DFT results

Compound & Symmetry & Theory & L* (CIELAB colour) & CIELAB a* & CIELAB yellow-blue coordinate b* & C* (CIELAB color) \\
\hline
Rh$_{4}$TbB$_{4}$ & P4$_{2}$/nmc & DFT (r2SCAN) & 77 & 3 & -2 & 3 \\
Cu$_{2}$LaCaGe$_{4}$ & Amm2 & DFT (r2SCAN) & 76 & 2 & 2 & 3 \\
orthorhombic Sr2PdRhN2 & #47 & DFT (r2SCAN) & 62 & 14 & -2 & 14 \\
tantalum disilicide & I4/mmm & DFT (r2SCAN) & 74 & 1 & 3 & 3 \\
TaNb2W3Mo6 & Immm & DFT (r2SCAN) & 78 & 3 & -2 & 4 \\
L21 SnCrRu$_{2}$ & - & DFT (r2SCAN) & 81 & 0.00 & 1 & 1 \\
Al$_{2}$Cu$_{4}$Ba$_{3}$ & C2/m & DFT (r2SCAN) & 81 & -4 & 9 & 10 \\
LaAu9Zn3 & C2/m & DFT (r2SCAN) & 86 & -2 & 10 & 10 \\